DFT results

Compound; Space group; System; Theory; Volume per atom [Å^3/atom]
monoclinic Ti₃SiSe₈; C2/m; -1.6% biaxial strain in the (100) plane; PET-OMat-S (machine-learned potential); 21.4
orthorhombic Al₂Y₂GeSi; Amm2; at 16 GPa; GGA-PBEsol; 17.1